First-principles data

| Compound | Symmetry | System | Theory | Remark | Substitutional energy [eV] |
|---|---|---|---|---|---|
| AlAs | P42/mnm, #136 | germanium replacing arsenic (Ge_As), 1-in-16 replacement | DFT-r2SCAN | - | 2.2 |
| Au3In3Sb | R-3, #148 | tin replacing indium (Sn_In), 1-in-12 replacement | DFT-HSE06 | doubtful: it includes the strain energy of another functional's geometry | 0.3 |
| cubic BaFeO3 | - | antimony replacing iron (Sb_Fe), 1-in-7 replacement | DFT (LDA) | doubtful: it includes the strain energy of another functional's geometry | 0.1 |
| TiAuAl | F-43m | Sc substituting for Ti, 1 in 8 | PET-OMat-S+D3(BJ) (machine-learned potential) | - | -0.6 |
| SrSiO3 | Pm-3m, #221 | barium replacing strontium (Ba_Sr), 1-in-8 replacement | PET-OMAD-S (machine-learned potential) | - | 1.4 |
| Fe7B3 | P63mc, #186 | phosphorus replacing boron (P_B), 1-in-12 replacement | DFT-HSE06 | doubtful: it includes the strain energy of another functional's geometry | 0.0 |
| Al | I4/mmm, #139 | vanadium substitutional, 1-in-36 replacement | AM05 | doubtful: it includes the strain energy of another functional's geometry | -0.5 |
| Mo3Al8 | C2/m, #12 | silver replacing aluminum (Ag_Al) (site 4 of 4), 1-in-24 replacement | DFT-r2SCAN | - | 2.2 |
| RbSb | P21/c | Si substituting for Sb (8-fold site), 1 in 16 | DFT-HSE06 | - | 1.6 |
| AgAlO2 | Pna21 | In substituting for Al, 1 in 8 | DFT-r2SCAN | - | 4.6 |
| KNa2LaCl6 | R3, #146 | lead replacing sodium (Pb_Na) (site 1 of 2), 1-in-6 replacement | r2SCAN+D3(BJ) | doubtful: it includes the strain energy of another functional's geometry | 3.6 |
| Ti3AlC | R-3m, #166 | chromium replacing aluminum (Cr_Al), 1-in-7 replacement | DFT-PBEsol | - | 2.2 |
| alpha-Sb2Te3 | - | yttrium replacing antimony (Y_Sb), 1-in-14 replacement | r2SCAN+rVV10 | doubtful: it includes the strain energy of another functional's geometry | -3.7 |
| ordered GaP0.625As0.375 | P1, #1 | antimony replacing arsenic (Sb_As) (site 3 of 3), 1-in-6 replacement | PET-OMat-S (machine-learned potential) | - | 0.7 |
| RhCoAl2 | Fm-3m, #225 | gallium replacing cobalt (Ga_Co), 1-in-8 replacement | MACE-MPA-0 (machine-learned potential) | - | 1.7 |
| BeZn3Te4 | P-4m2, #115 | bromine replacing tellurium (Br_Te) (next to 2 Be and 2 Zn), 1-in-16 replacement | DFT-r2SCAN | - | 1.4 |
| In4Ga3Sb7 | Cm, #8 | zinc replacing indium (Zn_In) (site 1 of 4), 1-in-12 replacement | PET-OMat-S (machine-learned potential) | - | 0.2 |
| GeS2 | I-42d, #122 | cadmium replacing germanium (Cd_Ge), 1-in-10 replacement | DFT-PBEsol | doubtful | 2.3 |
| L12 TiPt3 | - | lead replacing platinum (Pb_Pt), 1-in-24 replacement | DFT-r2SCAN | - | 3.4 |
| Y5Te | P4/mmm | P substituting for Te, 1 in 4 | DFT-HSE06 | doubtful: it includes the strain energy of another functional's geometry | 0.5 |
| RbTlI2 | R3m | Hg substituting for Tl, 1 in 7 | DFT-HSE06 | - | 1.7 |
| Hf5NbN6 | R32, #155 | titanium replacing hafnium (Ti_Hf) (site 2 of 2), 1-in-20 replacement | DFT-r2SCAN | - | 0.3 |
| Mn6GaGe | P-6m2 | Fe substituting for Mn (site 2 of 2), 1 in 18 | SevenNet-0 (machine-learned potential) | - | -0.2 |
| TaMoN | P4/nmm | Cl substituting for N, 1 in 8 | PET-MAD-S 1.6 (machine-learned potential) | - | 4.8 |